DFT results

With HSE06, we obtain for C_Si + H near the HfO2/Si(001) interface (3.2 Å into the Si from interface 1, the upper (001) face of Si against HfO2) (remark: one site in one model; not checked against measurements) an Eb (relative to H_i at 7.9 Å depth in Si, EF = EC of Si, positive if bound) of 1.38 eV.